Simulation summary

We ran DFT-PBEsol on CuInGa$_{3}$ (P2$_{1}$/m) and found that its DOS within ~0.2 eV of E$_{F}$ is 0.334 states/eV per atom.

We ran PBEsol+DMFT on CuAg$_{3}$Br$_{2}$Cl$_{6}$ (Cm) and found that its maximum long-time d-shell magnetic moment in the paramagnetic phase is 0.000 μB, its largest instantaneous d-shell moment m$_{inst}$ is 0.115 μB and its quasiparticle mass enhancement is 1.000.

When a neutral Cu interstitial in BeCdZn2S4 (R3m) (32-atom cell) is calculated with revM06, the calculated maximum bandgap in the neighbourhood of the Fermi energy is 2.727 eV and the calculated ε(lowest unoccupied) − ε(highest occupied) is 0.000 eV.

When YIrSi(010) surface (Pnma) (film thickness 4.2 Å) is calculated with HSEsol (remark: doubtful: it includes the strain energy of another functional's geometry), the surface energy is 1.78 J/m2.